| Crystal | System | Theory | Remark | Result |
|---|---|---|---|---|
| wurtzite GaN co-doped with Ca (8.33% of cation sites) and Ge (8.33% of cation sites) | stress-free, one quasi-random Ga40Ca4Ge4N48 cell, single domain | DFT (r2SCAN) | not checked against measurements | C11 314 GPa; C12 122 GPa; C13 99 GPa; C33 332 GPa; C44 83 GPa |
| reaction Ru(CH2CHCHCH2)(PhEt)* + O* → Ru(CH2CHCCH2)(PhEt)* + OH* on Ru(10-15) | PhEt: ethylbenzene | rev-vdW-DF2 | this method missed its lab check | reaction barrier referenced to the separately adsorbed reactants 2.12 eV |